First-principles data

SevenNet-l3i5 (machine-learned potential) predicts that Sc4Cu3 (space group R-3m) has a Hill shear modulus of 26.92 GPa, a Hill Young's modulus EH of 73.07 GPa, a C11 of 119.1 GPa, a C12 of 70.44 GPa, a C13 of 69.41 GPa and a C33 of 112.3 GPa. PBEsol gives Sc2InN3 (space group Cmcm) a ΔEf of -1.27 eV/atom. r2SCAN predicts that PdCo3Si4 (space group R3) has a C33 of 368.4 GPa, a C44 of 87.38 GPa, a VRH Poisson's ratio of 0.316, a polycrystalline P-wave velocity of 6.962 km/s, a transverse acoustic velocity vT in polycrystalline form of 3.612 km/s and a Debye temperature from elastic constants of 535.0 K. r2SCAN gives BaCaZn2Al2 (space group P-3m1) a DOS within ~0.2 eV of EF of 0.407 states/eV per atom. r2SCAN+SOC gives MgSn (space group Pm-3m) (on the lattice of InSn) a DOS within ~0.2 eV of EF of 0.494 states/eV per atom. HSEsol predicts that omega-phase niobium metal (-1.5% uniaxial strain along [1-100]) has a DOS within ~0.2 eV of EF of 0.803 states/eV per atom, an average Fermi velocity of 5.436 10⁵ m/s, a strain energy Es of 2.383 meV/atom and an axial stress under uniaxial loading (tensile positive) of -3.078 GPa. AK13 gives Na3MnH6 (space group R-3) a net spin moment of 0.20 μB per atom. mBEEF predicts that MnP-type platinum silicide (-2% uniaxial strain along [001]) has a calculated bandgap of 0.00 eV. As measured, unstrained PtSi (B31, Pnma) has a band gap of 0 eV (a metal, no gap). PBEsol+SOC gives MnCo2CuN (space group P4/mmm) a DOS within ~0.2 eV of EF of 1.028 states/eV per atom, a largest atomic spin magnetic moment of 2.927 Bohr magnetons and a maximum absolute m_orb over all atomic sites of 0.025 Bohr magnetons. r2SCAN gives Rb2K2CdBi2 (space group R-3m) (remark: without LO-TO splitting) an ω_max(Γ) of 191 1/cm. PBEsol gives GaAl2B2N5 (space group Cm) (remark: without LO-TO splitting) an ω_max(Γ) of 992 1/cm. PBEsol predicts that Hf2Sn (space group I4/mcm) has a lowest optical phonon frequency at Γ (imaginary shown as negative) of 34.24 1/cm.